Calculated properties

| compound | space group | functional | remark | Fermi surface area summed over both spins [Å⁻²] | mean Fermi velocity [×10⁵ m/s] | density of states at the Fermi level [states/(eV atom)] |
|---|---|---|---|---|---|---|
| molybdenum cobalt boride MoCo2B4 | No. 71 | HSE | not checked against measurements; this method has a lower state, which isn't used | 20.9 | 5.97 | 0.192 |